According to r2SCAN meta-GGA, a neutral lead-on-sulfur antisite defect in Cs2Pb2STe2 (C2/m) (28 atoms per supercell) has a net spin magnetisation per cell of 2 μB and a largest on-site spin moment of 0.718 μB.

At the r2SCAN meta-GGA level, the (100) surface of Mn2CrGeN (I4/mcm) (7.8 Å film) shows a magnetization M of 2.07 μB per atom.

At the PET-OMat-S (machine-learned potential) level, zinc replacing iron in FeRh4Si2 (R-3m) (1 in every 4 substituted) shows a substitution energy of -0.74 eV.

According to DFT (PBEsol), Ti2N2S (Cmc21) has a Debye temperature from elastic constants of 335.7 K.